DFT results

compound; symmetry; theory; result
NaVO2(OH)2; Fdd2; r2SCAN; "self-trapping energy E_ST of a hole 0.70 eV; ε_STH − ε_VBM 2.26 eV"
[Mg(GeF₆)(pyrazine)2]_n; -; r2SCAN-D4; "energy released on binding CO₂ 48.8 kJ mol⁻¹; energy released on binding C₂H₂ 51.1 kJ mol⁻¹; binding energy E_bind for Xe 31.1 kJ mol⁻¹"